Simulation summary

Crystal  Symmetry  System  Functional  Volume [Å³ per atom]
Ti5Ta  P-62m  +1.2% uniaxial strain along [0001]  HSE12s  17.5
magnesium titanium trioxide  R-3  ordered, space group R-3, 62% unlike pairs  r2SCAN  10.4
HfTi2N3  C2/m  +0.5% biaxial strain in the (010) plane  r2SCAN  10.4
SrNiSO6  P312  -  MS1  11.6
AgZn5  Cmmm  +1.2% biaxial strain in the (001) plane  r2SCAN  14.8
C6H3F5O3Se  P-1  at 1.5 GPa  HSE06+D3(BJ)  10.7
Ir4CoAl5  P4/mmm  -  SevenNet-0 (machine-learned potential)  13.3
Sr2TaNO3  Immm  -  r2SCAN  14.8
InAlPAs  I41md  -  PET-MAD-S 1.6 (machine-learned potential)  19.9
Ba3Ti2O3S4  P6_3  -  CHGNet 0.3.0 (machine-learned potential)  23.4
C6H7BrO3  P1  -  HSE06+D3  10.1
Co3AuIn5Sn3  Cm  -  HSE06  20.2